Simulation summary

formula	method	remark	result
TiSi$_{2}$ (010) [Cmcm]/tetragonal HfO$_{2}$ (001) interface	r2SCAN+rVV10 with HSE06 band edges	this method failed a lab check: a barrier's change between two metals on one substrate	electron injection barrier 1.10 eV; hole injection barrier 5.20 eV
Ti$_{2}$C (100)/SiC (100) [F-43m] interface	r2SCAN+rVV10 with HSE06 band edges	this method failed a lab check: a barrier's change between two metals on one substrate	electron injection barrier 0.0512 eV; hole injection barrier 2.17 eV
Nb$_{5}$Se$_{4}$ (100)/AlAs (110) interface	r2SCAN+rVV10 with HSE06 band edges	this method failed a lab check: a barrier's change between two metals on one substrate	electron injection barrier 0.954 eV; hole injection barrier 1.03 eV
film of amorphous LaTaO$_{4}$ on GaN	r2SCAN with hybrid band edges	a learned potential made the glass; this method failed a lab check: barrier for electrons	electron injection barrier 1.68 eV
Au (111)/K$_{2}$Te (111) interface	r2SCAN+rVV10 with HSE06 band edges	this method failed a lab check: a barrier's change between two metals on one substrate	electron injection barrier 1.19 eV; hole injection barrier 1.60 eV
Al (110)/SnSe (100) [Pnma] interface	r2SCAN+rVV10 with HSE06 band edges	this method failed a lab check: a barrier's change between two metals on one substrate	electron injection barrier 0.263 eV; hole injection barrier 0.720 eV
Fe (110)/BeS (110) interface	r2SCAN+rVV10 with HSE06 band edges	this method failed a lab check: a barrier's change between two metals on one substrate	electron injection barrier 1.38 eV; hole injection barrier 2.70 eV
Cu (110)/BP (110) interface	r2SCAN+rVV10 with HSE06 band edges	this method failed a lab check: a barrier's change between two metals on one substrate	electron injection barrier 1.17 eV; hole injection barrier 0.781 eV